DFT results

- amorphous InGaZnO4 quenched at 3 K/ps, Zn atom (neighbours O at 1.90, 1.92, 1.95 and 2.12 Å; nearest metal Zn at 2.82 Å; 2.53 Å from the defect) at interstitial H (charge +1; as a hydroxyl; nearest metals Zn at 2.4 Å, Zn at 2.5 Å, In at 2.6 Å, Ga at 2.9 Å and In at 3.0 Å): DFT-r2SCAN (remark: such values missed their lab check; a learned potential made the glass; includes a lasting rearrangement of the glass) electric quadrupole interaction constant C_Q(⁶⁷Zn) 26.1 MHz, quadrupolar asymmetry parameter ηQ 0.49